Task: estimate the r²SCAN+U result for InCrO2 (space group R-3m, rhombohedral).
Answer: ρ_calc 6.53 g cm⁻³ and density of states at the Fermi energy 0.014 per eV per atom